Simulation summary

Compound & Symmetry & System & Functional & Remark & Result \\
\hline
bare Ge(001)-2×1 surface & - & reaction H2Se(g) → SeH* + H* (dissociative adsorption) at the two atoms of one dimer (bare Ge and bare Ge), 2.56 nm² supercell & RPBE//r2SCAN+rVV10 & not checked against measurements & binding energy before reaction (negative if bound) -0.32 eV; product energy referenced to the separated reactants -1.20 eV \\
heavily magnesium-doped AlAs (F-43m, 1.4×10²¹ dopant atoms/cm³ on 6.25% of the aluminum sites) & - & periodic neutral impurities, r2SCAN lattice of the undoped host, spin-orbit coupling neglected & HSE06 on r2SCAN geometries & this method missed its lab check & optical m* (undoped host, RBA, same hole density p) 0.554 m_e; unscreened plasma energy of the undoped host in the rigid-band approximation at the same hole concentration 1.84 eV \\
monoclinic ZrO2 & P2_1/c & niobium-fluorine pair (NbZr–FO), charge 0, spin 1, on the O site with 3 Zr at a mean 2.09 Å, about C1 symmetry, nucleus: Nb with 6 O at 2.09 to 2.28 Å and 1 F at 2.22 Å, part of the defect and with the most spin & DD-PBE0 on HSE06 geometries & transition-metal guests' couplings missed their lab check; the orbital term is left out, and may be large & axial part (A∥ − A_iso)/2 of the niobium-93 hyperfine tensor -25.4 MHz \\
Ge–Ge bond scission by NH2O⁻ in water for the germanium model cluster GeH(GeH3)(OH)–GeH3 & - & plus 3 explicit H2O, etchant conc. 1 M, proceeding associatively & LC-ωPBE-D3(BJ)/SMD//B3LYP-D4 & this method missed its lab check; the vibrations don't confirm a saddle & free energy of the Ge–Ge cleavage transition state TS2 at 25 °C relative to the reactants at infinite separation 81.3 kJ mol⁻¹ \\
P vacancy near the pseudomorphic In0.5Ga0.5As/InP(001) interface & - & in the InP, 2.3 Å away from interface 1 & TASK & one site in one model; shallow levels aren't counted & stable charge state at the VBM of In0.5Ga0.5As 1 e; stable defect charge state at EF = EC of In0.5Ga0.5As -1 e \\
amorphous InGa3Zn2O8 with an amorphous HfO2 overlayer & - & In atom (bonded to 6 O at 2.09 to 2.41 Å; 3.0 Å from the defect's centre; 2.0 Å into the amorphous InGa3Zn2O8 from the interface) at a Ga vacancy with added H (charge -2; 3.0 Å into the amorphous InGa3Zn2O8 from the interface) in a stack & r2SCAN ΔSCF on HSE06 geometries & atoms' shifts narrowly missed their lab check; one small model of the interface; includes a wider rearrangement of the stack; an unsure alignment & defect-induced shift in the In 3d binding energy of the same atom -0.45 eV \\
amorphous SiO2 with 4.1 OH per nm² & - & band of the symmetric C-H stretch of CH3 bonded to N (one mode per cell) at the reacting site after the step (O)2Hf(NEtMe)2* + H2O → (O)2Hf(NEtMe)(OH)* + HNEtMe (earlier: Hf(NEtMe)4 binds at O-H and loses NEtMe as HNEtMe, then the grafted group loses NEtMe as HNEtMe to another O-H), 1.5 nm² cell & rev-vdW-DF2 & one small patch, and a learned potential made the glass; the product may have lower forms & mean bond distance of the stretching bonds 1.107 Å \\
MgO & Fm-3m & vacancy-titanium pair (VMg–TiMg), charge +1, spin 1/2, about Cs symmetry, nucleus: O with 6 Mg at 2.08 to 2.15 Å, 2.96 Å from the atom with the most spin & DD-PBE0 on HSE06 geometries & HSE06, which gave the structure, may spread the hole too far & isotropic hyperfine interaction with the oxygen-17 nucleus -1.57 MHz; electron–nuclear dipolar coupling constant T for ¹⁷O (A∥ = A_iso + 2T) -3.19 MHz; CQ(¹⁷O) -0.57 MHz; site spin magnetisation (Voronoi-cell integration) 0.016 electrons \\
aqueous reaction H2O + H16Ge10 (SMILES [GeH2]1[GeH]2[GeH2][GeH]3[GeH2][GeH]1[GeH2][GeH]([GeH2]2)[GeH2]3) → H18Ge10O (SMILES [OH][GeH]1[GeH2][GeH]2[GeH2][GeH]([GeH3])[GeH2][GeH]([GeH2]1)[GeH2]2) & - & 1 M undissociated species in pure water, implicit solvent only & ωB97M-V/C-PCM//B3LYP-D4 & checked against only a few measurements & G(products) − G(reactants) at 25 °C 62.1 kJ mol⁻¹ \\
amorphous 1:3:6 indium-gallium-zinc oxide & - & O atom (bonded to 1 In, 2 Ga and 1 Zn; 2.83 Å from the defect) at an O vacancy (charge +2; the missing O was bonded to 1 Ga and 3 Zn; nearest metals Zn at 1.7 Å, Ga at 2.3 Å, Ga at 2.6 Å, Zn at 2.8 Å and Zn at 2.8 Å) & LAK on r2SCAN geometries & such values missed their lab check; a learned potential made the glass; includes a lasting rearrangement of the glass & ¹⁷O quadrupole coupling constant (C_Q) -1.78 MHz \\
HF attack on a SiF3-N(CH3)2 cluster representing SiCN with Si–N bond rupture in aqueous medium & - & plus 3 explicit H2O, etchant conc. 1 M, proceeding associatively & DLPNO-CCSD(T)/CBS//B3LYP-D4 plus ωB97M-V/SMD solvation & this method missed its lab check; rough, as its top isn't a saddle; ωB97M-V's Si-N barriers are far below those from measured etch rates & largest free energy barrier at 25 °C measured from the reactants or any preceding minimum 63.4 kJ mol⁻¹; lg(k/s⁻¹) per bond from Eyring theory at 25 °C and c(etchant) = 1 mol/L 1.7 \\
one He atom on free-standing monolayer 1H-WS2 with a vacancy of one W and three of its S neighbours (cut from the upper face) & - & - & transition-state theory on rev-vdW-DF2 on r2SCAN+rVV10 geometries & not checked against measurements; the defect has reconstructed, with an atom moved to another site; rough, by a factor of ten or more; no tunnelling & log10(rate/s⁻¹) for single-pore barrier crossing from the gas (p = 1 bar, T = 25 °C) -25.7; log10(rate/s⁻¹) for single-pore barrier crossing from the gas (p = 1 bar, T = 400 °C) -7.6 \\
diffusion of the Al vacancy along the coincidence interface of NiAl(110) with O-terminated α-quartz SiO2(0001) & - & 15:8 coincidence cell, rotation angle 30°, SiO2 strained by 2.9% and 0.8% & RPBE & the same calculation in r2SCAN missed its lab check; an idealized interface & energy of the defect at the boundary minus that of the same defect in bulk NiAl -1.22 eV \\
O3 adsorbed on bare α-Al2O3(1-102) & - & coverage 0.82 per nm², intact & r2SCAN+rVV10 & the gap nearly closes, so it's sensitive to the cell and method & net atoms-in-molecules (Bader) charge on the adsorbate -0.72 e; vacuum energy level shift on adsorption 0.20 eV; magnitude of the net Hirshfeld spin moment on the adsorbate 0.69 μ_B \\
the gas-phase dissociative ionization e⁻ + Hdmamp → (CH3)2NCH2C(CH3)2 + OH⁺ + 2 e⁻ & - & parent molecule: 1-dimethylamino-2-methyl-2-propanol & CCSD(T)//ωB97X-D3(BJ) & - & thermochemical threshold at 0 K 16.99 eV \\
the reaction CH3CH(CH3)OH* → CH3C(CH3)OH* + H* on Rh(111) precovered with 1.3 hfac per nm² & - & 1.57 nm² cell, hfac: hexafluoroacetylacetonate & r2SCAN+rVV10//rev-vdW-DF2 & the same calculation in rev-vdW-DF2 missed its lab check on clean surfaces' barriers; any barrier to entering the layer is left out; the slab's lower magnetic state isn't used & energy of the activated complex relative to the reactant in the gas phase -0.54 eV \\
reaction Al(CH3)3* → Al(CH3)2* + CH3* on Ru(10-15) precovered with 2.4 Me-amd per nm² & - & 1.69 nm² cell, Me-amd: N,N'-dimethylacetamidinate & harmonic transition-state theory on rev-vdW-DF2 & this method missed its lab check on clean surfaces' barriers; the barrier may be far too high, as the path may not begin at the reactant's lowest pose; any barrier to entering the layer is left out; may be too fast, as any rise to the separated fragments isn't counted & common logarithm of the reaction probability per surface collision from the gas phase at 300 °C, layer blocking not included 0.0 \\
Sb substituting for Si at the B20 CoSi(001)/N-terminated TiN(111) coincidence interface & - & solute replacing Si, d = 1.7 Å from the interface plane, solute density 1/1.15 nm⁻², coincidence cell 6:15, twist 0°, ε(TiN) = 1.5%, -2.4% & r2SCAN meta-GGA & not checked against measurements; an idealized interface, with no sites tried inside the TiN; r2SCAN probably overstates its magnetism; may not be fully relaxed; the host has moments that may be an artifact; the interface was relaxed in a higher electronic state & solute binding energy relative to a substitutional site in bulk CoSi, negative if bound -1.04 eV \\
gaseous GaCl2 & - & name: gallium dichloride & binary-encounter-Bethe (BEB) theory on G0W0 levels//ωB97X-D3(BJ) & not checked against measurements & Maxwellian-averaged ionization rate coefficient at an electron temperature of 2 eV 2.5e-16 m³/s; Maxwellian-averaged ionization rate coefficient at an electron temperature of 3 eV 2.1e-15 m³/s; Maxwellian-averaged ionization rate coefficient at an electron temperature of 5 eV 1.4e-14 m³/s; Maxwellian-averaged ionization rate coefficient at an electron temperature of 10 eV 7.3e-14 m³/s \\
HfZrO4 & Pc & Y on Hf's site next to interstitial H, an ordered alloy, in its lowest form at each charge & DD-r2SCAN & not checked against measurements & V_rel (q = 0) 8.0 Å³; slope of the defect formation energy versus biaxial strain in the (001) plane (tensile positive) for charge state 0 -146 meV/%; ∂E_form/∂ε for [100] uniaxial loading with free lateral relaxation, tensile strain positive, charge 0 -43 meV/% \\
polar orthorhombic (Pca21) Hf0.5Zr0.5O2 with Y on 3.12% of the cation sites and F on 1.56% of the anion sites & - & fully relaxed (zero stress), one Zr16Hf15YO63F SQS realization, single ferroelectric domain, Voigt axes 1 ∥ long lattice vector and 3 ∥ P counted from fluorite & HSE06 hybrid DFT & not checked against measurements & piezoelectric stress constant e33 -1.31 C m⁻²; piezoelectric stress constant e31 -1.88 C m⁻²; piezoelectric stress constant e32 -1.56 C m⁻²; piezoelectric stress constant e15 -0.31 C m⁻²; piezoelectric stress constant e24 0.58 C m⁻² \\
WC & P-6m2 & randomly distributed substitutional Cu on W sites, concentration 24% on the tungsten sublattice, 11.8 per 100 sites overall & DFT (PBEsol) & - & typical nearest-neighbour Cu–Cu separation 2.76 Å; typical separation of Cu from its nearest W neighbour 2.75 Å; typical separation of Cu from its nearest C neighbour 2.13 Å; typical nearest-neighbour W–W separation 2.81 Å; typical separation of W from its nearest C neighbour 2.12 Å; typical nearest-neighbour C–C separation 2.73 Å \\
(01-12) InF3 & - & ligand transfer F* + HI → I* + HF, which hands I to a top In atom (originally bonded to 6 F), 1.17 nm² supercell & RPBE//r2SCAN+rVV10 & r2SCAN+rVV10 missed its lab check on barriers & barrier height measured from the adsorbed state 0.14 eV; apparent activation barrier relative to the separated reactants 0.28 eV; backward barrier from the adsorbed product state 0.92 eV \\
reaction Ni(iPr-dad)* → Ni* + iPr-dad* on Al-terminated NiAl(100) & - & iPr-dad: 1,4-diisopropyl-1,4-diazabutadiene & rev-vdW-DF2 & the saddle has no imaginary mode on a rigid slab; the barrier may be too low, as DFT didn't follow the whole path; an earlier saddle may be higher & TS Ni···C distance (bond cleavage) 2.92 Å; net atomic Bader charges summed over the adsorbate in the transition state -4.54 e; change in forward activation energy on including zero-point energy -0.08 eV \\